Computed values

[r²SCAN ΔSCF] beta-trisilicon tetranitride, Pt substituting for Si (Pt_Si), charge -2, atom: Pt with 4 N at 1.92 to 2.34 Å and 1 Si at 2.42 Å, part of the defect (remark: such values missed their lab check, which had only other elements; the ground state's spin is unsure): core-level Pt 4f binding-energy shift (relative to Pt on Si's site at charge 0) = -3.09 eV, initial-state part of the Pt 4f shift (relative to Pt on Si's site at charge 0) = -3.45 eV, final-state (screening) part of the Pt 4f shift (relative to Pt on Si's site at charge 0) = 0.36 eV